outward migration of N at the Si-terminated (021) surface of C49-TiSi2, axes a < c < b, 1.2 N atoms/nm², from its most stable site 2.37 to 4.73 Å deep to that up to 2.37 Å deep | RPBE + harmonic transition-state theory on rescaled rev-vdW-DF2 geometries and vibrations (remark: not checked against measurements; the real surface would probably be partly covered by its own adatoms) | log10 k (k in s⁻¹) at 200 °C 2.1 | log10 k (k in s⁻¹) at 300 °C 4.0 | log10 k (k in s⁻¹) at 400 °C 5.4
hafnon (HfSiO4), Ni_Hf center, charge -1, spin 3/2, about Cs symmetry, nucleus: O with 1 Si at 1.62 Å and 1 Hf at 2.09 Å, 2.35 Å from the atom with the most spin | r2SCAN on HSE06 geometries | eQV_zz/h at the ¹⁷O nucleus 3.51 MHz | atomic spin population (Voronoi partitioning) 0.136 electrons
cubic AlAs (F-43m), zinc on the aluminum sublattice at the Al-core 90° Shockley partial dislocation, Burgers vector 1/6⟨112⟩, line along ⟨110⟩, glide plane (111), core structure: glide set, with the double-period reconstruction, one defect per 16.1 Å of line | HSE06 on r2SCAN geometries (remark: not checked against measurements; includes the potential of a charged line, which depends on the cell) | charge transition level ε(+1/-1) at the dislocation core, relative to the bulk VBM 1.52 eV
RuAl(110) (clean surface), C atom (bonded to 3 F and C; one of 2 alike) of intact adsorbed hexafluoroacetylacetone (enol), coverage 1.00 per nm² | RPBE ΔSCF on r2SCAN+rVV10 geometries (remark: not checked against measurements) | core-level C 1s binding-energy shift (relative to C bonded to 3 F and C in gaseous Hhfac, a mean over 2 such atoms, after adding the adsorbate-free surface's work function) -2.64 eV
wurtzite-structure Al0.75Sc0.25N with 6.25% cation-site occupancy by hafnium and 2.08% charge-compensating metal-site vacancies, (0001) film at 0% biaxial strain, one quasi-random Al32Sc12Hf3N48 cell, uniform polarization reversal through the layered hexagonal structure | HSE06 on r2SCAN+rVV10 geometries (remark: not checked against measurements) | ferroelectric switching barrier 198.4 meV per formula unit
ordered Hf0.5Zr0.5O2 (Pc), Ta_Hf–V_O complex, polar orthorhombic phase, Hf and Zr in alternate (001) planes, charge 0, spin 1/2, on the O site with 2 Hf and 2 Zr at a mean 2.19 Å, about C1 symmetry, nucleus: Hf with 6 O at 2.02 to 2.23 Å, 3.52 Å from the atom with the most spin | HSE06 | atomic spin population (Voronoi partitioning) 0.010 electrons | integrated d spin density inside the atomic PAW sphere 0.010 electrons
bare Si(001) slab with the (2×1) reconstruction, band of the antisymmetric Ge-Si stretch of Si bonded to two Cl and two Ge (mixed with the skeletal bend at Si bonded to two Cl and two Ge; one mode per cell) at the reacting site after the step SiCl2(g) → SiCl2* (at neighbouring atoms of two dimers in one row (bare Ge and bare Ge)), 2.4 nm² cell | rev-vdW-DF2 (remark: not checked against measurements; the product may have lower forms) | integrated IR absorption intensity per cell, polarised along the surface normal 0.4 km/mol
a shorted capacitor of polar (Pca21) Hf0.5Zr0.5O2 (001) between Ti-ended TiN(111) electrodes, 8 cation planes thick, ordered alloy, rock-salt TiN strained to fit the film, single domain, polarization counted from cubic fluorite, with Sn in place of all the outermost cations at its top interface, polarized toward the top interface, at the interface that the polarization points away from | r2SCAN+rVV10 (remark: not checked against measurements; an interface reacted) | N_contacts/A for Hf(film)–Ti(electrode) 12.6 per nm² | minimum d(Hf–Ti) across the interface (film Hf, electrode Ti) 2.96 angstrom | mean contact distance between the film's hafnium and the electrode's titanium atoms 3.42 angstrom
hydroxylated monoclinic HfO2(-111) surface (2.3 terminal OH/nm², 2.3 bridging OH/nm²), adsorbed product of the step O-H* + CoCp2 → O-Co(C5H5)* + CpH, coverage 0.76 per nm² | r2SCAN on r2SCAN+rVV10 geometries (remark: the product may have lower forms) | adsorption-induced vacuum level shift ΔE_vac (relative to the surface without adsorbate) -0.13 eV
amorphous Ga-Zn mixed oxide with a molar Ga-to-Zn ratio of 1:1, Ga atom (bonded to 5 O at 1.88 to 2.02 Å), defect-free, quenched sample 3 | r2SCAN (remark: such values missed their lab check; a learned potential made the glass) | ⁷¹Ga NMR quadrupolar coupling parameter C_Q -23.5 MHz | quadrupole asymmetry parameter η 0.66
amorphous In-Zn mixed oxide with a molar In-to-Zn ratio of 1:5, O atom (bonded to 1 In and 3 Zn at 2.02 to 2.30 Å), defect-free, quenched sample 3 | HSE06 on r2SCAN geometries (remark: such values missed their lab check; a learned potential made the glass; the sign means little, as η is near 1) | C_Q(¹⁷O) -2.61 MHz
α-quartz SiO2, Hf_Si–Sn_Si complex, charge +1, spin 1/2, about C1 symmetry, nucleus: Sn with 4 O at 1.90 to 2.01 Å, part of the defect, 2.01 Å from the atom with the most spin | DD-PBE0 on HSE06 geometries (remark: the isotropic part lacks core polarization) | isotropic component of the tin-119 hyperfine tensor 409 MHz | anisotropic ¹¹⁹Sn hyperfine coupling constant b (A∥ = a + 2b) 15.9 MHz
cubic Nb3Al (Pm-3n), isolated 1.01 nm thick (110) slab, 11 atomic layers, both faces Nb-terminated and cut 0.92 Å above the next Al layer, 300 K, current along [001] | r2SCAN (remark: not checked against measurements; magnetic here, unlike the bulk, perhaps spuriously; functionals differ widely on its moments; another spin state competes) | Sharvin conductance per unit width with EF shifted by -0.2 eV 5.92 G₀/nm | Sharvin conductance per unit width with EF shifted by -0.1 eV 6.25 G₀/nm | Sharvin conductance per unit width with EF shifted by +0.1 eV 5.51 G₀/nm | Sharvin conductance per unit width with EF shifted by +0.2 eV 4.46 G₀/nm
F-43m InSb host with sulfur incorporated at 3.12% of the antimony lattice positions (4.5×10²⁰ cm⁻³), periodic array of neutral dopants, at the undoped r2SCAN+rVV10 lattice, no spin-orbit coupling | LAK on r2SCAN geometries (remark: not checked against measurements) | ratio of free-electron concentration to dopant concentration 1
*Ti(CH3)Cl2 → *Ti(CH3)Cl + *Cl on the N/Ti-terminated TiN(100) facet | RPBE//rev-vdW-DF2 (remark: this method puts whole depositions too far uphill) | surface reaction energy ΔE, each adsorbate in its own cell 0.58 eV
RuSi (Pm-3m), free-standing 2.27 nm thick (110) film, 11 atomic layers, 300 K, current along [1-10] | r2SCAN (remark: not checked against measurements) | ballistic conductance per unit width 12.9 G₀/nm | G_ballistic/A 0.442 ×10¹⁵ S/m² | ratio of ballistic conductance per cross-sectional area to that of the bulk 1.03 | relative conductivity σ/σ_bulk (constant-τ approximation, same τ for both) 0.799